LAK on r²SCAN geometries predicts that an O atom (bonded to 1 In and 2 Ga at 1.86 to 2.07 Å) in InGaZnO4 (amorphous, quench rate = 270 K/ps) (non-defective cell, melt-quench realization 8) (remark: such values missed their lab check; a learned potential made the glass) has a ¹⁷O C_Q of 5.17 MHz.